According to DFT-r2SCAN, CuAlS2 (P-4m2) (at 600 K) has a κL ∥ a (within one 100 nm grain) of 3.2 W/m-K, a lattice thermal conductivity along the b axis within a single 100 nm grain of 3.2 W/m-K and a c-axis κph within one 100 nm crystallite of 1.7 W/m-K.
According to r2SCAN+rVV10, rhombohedral K₃Bi₃HfSe₈ (R3̄m, rhombohedral) (at 300 kelvin) has a κL ∥ a (within one 100 nm grain) of 1.3 W/m-K, a lattice thermal conductivity along the b axis within a single 100 nm grain of 1.3 W/m-K and a c-axis κph within one 100 nm crystallite of 0.75 W/m-K.